Computed values

Crystal, Case, Theory, Remark, Result
reaction TiCl4* + SiCl3* → TiCl3* + SiCl4* on Si-terminated TiSi(210) (axes b < c < a), -, rev-vdW-DF2, this method missed its lab check, E_act vs. separately adsorbed reactants 2.02 eV
N in place of one Ta atom 3.7 Å below the N-terminated ε-TaN(10-11) surface, N moves off-site on relaxation, rev-vdW-DF2, "metastable, as a structure with a displaced host atom lies over 1 eV lower", Δz of N from the topmost clean-surface atoms (positive outward) -2.46 Å; off-centre displacement of the nitrogen atom 1.90 Å; N–N separation to the closest nitrogen atom 1.47 Å; Bader effective charge of N -0.90 e; maximum host-atom displacement 0.40 Å
removal of one neutral chlorine atom from gaseous TiCl3(O2CH)⁻ to leave TiCl2(O2CH)⁻, -, ωB97M-V//ωB97X-D3(BJ), not checked against measurements; far from the other functionals, ΔE of dissociation at 0 K 4.41 eV
Y/F co-doped CaTiO3 perovskite (1 Y replacing Ti and 1 F replacing O per 8 f.u.), "minimum-energy configuration among those sampled, fully optimized, P1 symmetry, a ≤ b ≤ c in pseudocubic notation, monodomain, clamped-cell response at 0 K", DFT-PBEsol, "the same calculation in r2SCAN+rVV10 missed its lab check; the cell is polar, so this may be a frozen ferroelectric's response; r2SCAN+rVV10 overestimates undoped CaTiO3's permittivity", lowest principal static dielectric constant 67.9; intermediate principal value of the static permittivity tensor 85.9; maximum static dielectric eigenvalue ε_max 88.7